Computed values

formula; functional; remark; result
P6222 NbGe2(0001) on Pm-3m PdCu3(111); r2SCAN+rVV10; -; "work of separation 3.45 J/m²; shortest distance across 2.45 Å; contact potential -0.614 eV"
monolayer ZrSe3 on Zn(0001); r2SCAN+rVV10; the sheet didn't stay whole; "unrelaxed work of separation 0.992 J/m²; spacing 2.88 Å; work function of the contact 4.30 eV; change of vacuum level on adding the sheet 0.872 eV"
YOI/BiTeBr van der Waals heterostructure; r2SCAN+rVV10; -; "binding energy 9.79 meV/Å²; spacing 3.64 Å; interface dipole -0.0215 eV"
Ge (110) contacted by HfGe; r²SCAN; -; interface energy 1.13 J/m²